r2SCAN+SOC gives indium replacing tungsten (In_{W}) in tungsten dioxide (WO2) (space group Fm-3m) (1 out of 8) a ΔE_sub of -2.04 eV. r2SCAN+rVV10 predicts that palladium replacing copper (Pd_{Cu}) in LaCuO3 (space group Imma) (1 out of 8) has a ΔE_sub of 0.43 eV. PBEsol predicts that In substituting for Mn in MnFe2Al (space group I4/mmm) (1 in 8) has a ΔE_sub of 1.74 eV. r2SCAN predicts that Na substituting for Fe in FeSn2 (space group I4/mcm) (1 in 8) (remark: not the ground state) has a ΔE_sub of 0.51 eV. r2SCAN predicts that bismuth replacing copper (Bi_{Cu}) in CuCr2Te4 (space group I41/amd) (1 out of 4) has a ΔE_sub of 1.07 eV. MACE-MPA-0 (machine-learned potential) predicts that substitutional copper (Cu_{Ag}) in hcp silver (1 out of 36) has a ΔE_sub of 0.36 eV. MACE-MPA-0 (machine-learned potential) predicts that vanadium replacing zirconium in WC-type zirconium monotelluride (1 out of 18) has a ΔE_sub of 2.19 eV. PBEsol predicts that Zn substituting for Fe in MnFeIrAl (space group R3m) (1 in 8) (remark: doubtful) has a ΔE_sub of 0.43 eV. PBEsol gives Y substituting for Sc (10-fold site) in Sc2PdZn5 (space group P21/m) (1 in 8) a ΔE_sub of 0.11 eV. HSE06 gives bismuth replacing tellurium (Bi_{Te}) in Au3NbTe4 (space group P-43m) (1 out of 16) (remark: doubtful: it includes the strain energy of another functional's geometry) a ΔE_sub of 1.55 eV. AM05 gives mercury replacing zinc (Hg_{Zn}) in CdZnTe2 (space group P-4m2) (1 out of 8) (remark: doubtful: it includes the strain energy of another functional's geometry) a ΔE_sub of 0.46 eV. r2SCAN predicts that sulfur replacing oxygen (S_{O}) (site 2 of 2) in KSrNb2O6 (space group Cmmm) (1 out of 18) has a ΔE_sub of 4.26 eV. r2SCAN-L predicts that Te substituting for Sn in Sr2SnO4 (space group P42/ncm) (1 in 4) (remark: doubtful: it includes the strain energy of another functional's geometry) has a ΔE_sub of 3.40 eV. optB88-vdW predicts that zirconium replacing platinum (Zr_{Pt}) in PtTe (space group R-3m) (1 out of 14) (remark: doubtful: it includes the strain energy of another functional's geometry) has a ΔE_sub of -0.98 eV. r2SCAN+rVV10 predicts that silicon replacing germanium (Si_{Ge}) in Ag2ZnGeTe4 (space group I-4) (1 out of 4) has a ΔE_sub of -0.10 eV. r2SCAN+D3(BJ)+SOC gives silicon replacing phosphorus (Si_{P}) (site 2 of 2) in Cd2Sn2P3Sb (space group C2) (1 out of 12) (remark: doubtful: it includes the strain energy of another functional's geometry) a ΔE_sub of 1.44 eV.